| crystal | symmetry | method | result | experiment |
|---|---|---|---|---|
| Lu4NiGa12 | Im-3m | r²SCAN | density 8.97 g/cm³; energy above competing phases -6 meV/atom; cohesive energy 3.84 eV/atom; states at Fermi level 0.16 per eV per atom | - |
| ordered Li3Ge0.5Si0.5 | No. 11 | r2SCAN+rVV10 | density 2.00 g/cm³; energy above competing phases 41 meV/atom; cohesive energy 2.61 eV/atom; states at Fermi level 0.15 per eV per atom | - |
| AuGa | No. 62 | PET-OMAD, Reuss's bound at 300 K (on a structure that the potential relaxed and DFT didn't) | Reuss bulk modulus at 300 K by a learned potential 108 GPa | - |
| Zr2CTe2 | R-3m | r²SCAN | phonon-limited resistivity at 300 K along the best direction 72.96 μΩ cm; ratio of the highest to the lowest resistivity by direction 22.86; phonon-limited resistivity at 77 K by Ziman's formula in r2SCAN 17.87 μΩ cm; rise of the phonon-limited resistivity with temperature at 300 K in r2SCAN 0.37 % per K; Drude lifetime of the electrons at 300 K in r2SCAN 3.8 fs; plasma energy in r2SCAN 3.47 eV | - |
| NbMnGe | No. 189 | r²SCAN | root-mean-square Fermi velocity 2.31 10⁵ m/s; excess of the majority spin's squared plasma frequency over the minority's 0.0 eV² | - |
| Hg3O2Cl2 | No. 14 | r2SCAN+rVV10 | computed least direct gap 0.54 eV | - |
| α-palladium chloride | No. 58 | r2SCAN+rVV10 | density 4.11 g/cm³; energy above competing phases 54 meV/atom; cohesive energy 3.01 eV/atom | density = 4 g/cm³ (rhombic); PdCl2 (phase not stated): cohesive energy = 2.83 eV per atom (heats of formation) |
| WMo3C4 | P-6m2 | r²SCAN | energy of formation -0.16 eV/atom | - |